At the r2SCAN+rVV10 level, CuInS$_2$(101) (I$\bar{4}$2d) on a Gd$_3$NbO$_7$(111) (Cmcm) substrate shows a W$_{sep}$ of 1.45 J/m^2, a shortest interatomic distance across the interface of 2.07 Å and a dipole potential step across the interface of 2.02 eV.
At the r2SCAN with HSE06 band edges level, the In$_2$AsP(110)/VPt$_3$ interface (remark: this method failed its lab check) shows a Schottky barrier height for electrons of 0.17 eV and a Schottky barrier height for holes of 0.58 eV.
At the r2SCAN with HSE06 band edges level, NbO on Ge(111) (remark: this method failed its lab check) shows a Schottky barrier height for electrons of 0.58 eV and a Schottky barrier height for holes of 0.07 eV.
At the dielectric-dependent PBE0 level, an amorphous Ta$_{0.6}$Hf$_{0.4}$O$_{2.3}$/Si stack (remark: a learned potential made the glass; this method failed its lab check) shows a calculated E$_g$ (insulator) of 5.633 eV.
According to r2SCAN with HSE06 band edges, the GaAs(001)/ZrVSi interface (remark: this method failed its lab check) has a Schottky barrier height for electrons of 0.52 eV and a Schottky barrier height for holes of 0.70 eV.
According to r2SCAN with hybrid band edges, an amorphous Sc$_{0.9}$Ca$_{0.1}$O$_{1.45}$/4H-SiC stack (remark: a learned potential made the glass; this method failed a lab check: barrier for electrons) has a conduction band offset (Sc$_{0.9}$Ca$_{0.1}$O$_{1.45}$ minus 4H-SiC) of 0.616 eV.
At the r2SCAN+rVV10 with HSE06 band edges level, single-layer MoS$_2$ in contact with WSi$_2$(110) (remark: the sheet didn't stay whole; this method failed a lab check: a barrier's change between two contacts, against spectra) shows a Schottky barrier height for electrons of 0.543 eV and a Schottky barrier height for holes of 1.535 eV.
At the r2SCAN+rVV10 with HSE06 band edges level, a CaCO$_3$(21$\bar{3}$4) (R$\bar{3}$c)/In$_4$Sn$_3$O$_{12}$(100) (P$\bar{1}$) stack shows a valence band step from In$_4$Sn$_3$O$_{12}$ to CaCO$_3$ of 0.32 eV and a conduction band step from In$_4$Sn$_3$O$_{12}$ to CaCO$_3$ of 4.67 eV.